DFT results

Task: estimate the DFT (r2SCAN) result for Ga₃CuP₂Se₂ [P4̄m2].
Answer: rms thermal displacement of Se atoms parallel to c at 298 K 0.087 angstrom and root-mean-square displacement of selenium perpendicular to the c axis at 298 K 0.092 angstrom